Calculated properties

Within GW (G0W0 from r2SCAN), RaZrO₃ (space group Pm-3m, no. 221) is found to have a calculated band gap of 5.11 eV.
Zn₂PCl (space group Pmc2₁, no. 26) was studied in DD-r2SCANH with spin-orbit coupling, where its calculated band gap equals 3.55 eV.
TaCr₃H₈ (space group Pm-3m, no. 221) (without spin polarization) was studied in r2SCAN, where its calculated band gap equals 0.00 eV.
Within r2SCAN+D4, HgNbO₃ (space group P-31m, no. 162) is found to have a calculated band gap of 2.26 eV.
Within r2SCAN, Li₂HfAs₂ (space group P-3m1, no. 164) is found to have a calculated band gap of 0.00 eV.
MgOsZnH6 (space group F-43m) was studied in HSE06, where its calculated band gap equals 3.94 eV.
Within HSE06, RhPS (space group P2₁3, no. 198) is found to have a calculated band gap of 2.23 eV.
Within HSE06, K₅AgBi₂ (space group R-3m, no. 166) is found to have a calculated band gap of 0.78 eV.